Crystal	Case	Method	Remark	ε(0/-1) − Ev [eV]	Ec − ε(0/-1) [eV]
cubic BAs	B-site Ni, spin magnetic moments of 3 and 2 μB in charge states 0 and -1, respectively	HISS	this method missed its lab check	0.58	1.57
diamond (C)	B in an interstitial position, spin magnetic moments of 1 and 0 μB in charge states 0 and -1, respectively	r2SCAN meta-GGA	the same atoms are lower as another defect; may be a broken-symmetry spin state; it has rearranged away from the named sites; this method missed its lab check	2.49	1.87